First-principles data

GGA-PBE predicts that tetragonal Ta3Sr2NaO10 (space group P4/mmm, no. 123) has a density of 6.287 g/cm³, an avg. NN distance r_NN of 2.092 angstrom, a lattice constant a of 3.940 angstrom, a length of lattice vector c of 15.33 angstrom and a mean bond length between the Sr site and its 12 nearest neighbours of 2.815 angstrom.

GGA-PBEsol predicts that trigonal MgCu2SiO4 (space group P-3m1, no. 164) has a density of 4.781 g/cm³, an avg. NN distance r_NN of 1.838 angstrom, a lattice constant a of 2.916 angstrom, a length of lattice vector c of 11.48 angstrom and a mean bond length between the Mg site and its 6 nearest neighbours of 2.018 angstrom.

GGA-PBE predicts that monoclinic Zn2CdSe3 (space group Cm, no. 8) (Cm configuration) has a density of 5.196 g/cm³, an avg. NN distance r_NN of 2.512 angstrom, a lattice constant a of 7.208 angstrom, a b lattice parameter of 12.49 angstrom, a length of lattice vector c of 7.223 angstrom and an angle between the a and c axes of the conventional cell of 109.4 °.

r²SCAN predicts that orthorhombic AlIn2N3 (space group Imm2, no. 44) has a density of 6.046 g/cm³, an avg. NN distance r_NN of 1.981 angstrom, a lattice constant a of 3.360 angstrom, a b lattice parameter of 10.17 angstrom, a length of lattice vector c of 4.800 angstrom and a mean bond length between the N site and its 4 nearest neighbours of 2.077 angstrom.